| crystal | space group | system | theory | remark | γ_surf [J m⁻²] |
|---|---|---|---|---|---|
| Ag3Al7 | C2/m | (110) surface, 11.5 Å film | EAM (force field) | - | 1.1 |
| lithium zinc phosphate (LiZnPO4) | I-4 | (100) slab, 7.1 Å thick | optB88-vdW | doubtful: it includes the strain energy of another functional's geometry | 0.9 |
| ruthenium dinitride (RuN2) | Pnnm | (001) slab, 5.3 Å thick | DFT-PBEsol | - | 1.7 |
| Ti2Pt3Zn2 | R-3m | (0001) surface, 13.2 Å film | DFT (r2SCAN) | - | 1.0 |
| Fe3Ni4(010) slab | Immm | 8.8 Å thick | DFT-PBEsol | - | 2.8 |
| Na4LiI5 | Immm | (100) surface, 8.9 Å film | PET-MAD-S 1.6 (machine-learned potential) | - | 0.2 |
| CaMnOS(100) slab | Cmc21 | 7.5 Å thick | PET-OMat-S (machine-learned potential) | not the ground state; doubtful: the cells may differ in a second way, such as a distortion that only some of them made, so their differences needn't come from the stated change | 0.6 |
| Y3Sb2Se(11-20) slab | P-3m1 | 8.5 Å thick | HISS+SOC | doubtful: it includes the strain energy of another functional's geometry | 1.1 |